First-principles data

Crystal, Symmetry, Theory, Result, experimental value
Sc3SbAs, P4/nmm, DFT-PBEsol, crystallographic density D_x 5.17 g/cm^3; energy relative to competing phases 125 meV/atom; DOS at the Fermi level 0.65 per eV per atom, -
trigonal CaCuI, P-3m1, DFT-r2SCAN, crystallographic density D_x 4.24 g/cm^3; energy relative to competing phases 110 meV/atom; cohesive energy 3.29 eV per atom; DOS at the Fermi level 0.22 per eV per atom, -
orthorhombic Ba2BiInS5, Pnma, r2SCAN+rVV10, crystallographic density D_x 5.00 g/cm^3; energy relative to competing phases 50 meV/atom; cohesive energy 4.25 eV per atom, "Ba2BiInS5 (Cmc21): density = 5.118 g/cm³ (single crystal, 293 K, X-ray density, single-crystal X-ray diffraction)"
cubic tin tungstate, P2_13, DFT-r2SCAN, crystallographic density D_x 6.11 g/cm^3; energy relative to competing phases 28 meV/atom; cohesive energy 5.76 eV per atom, -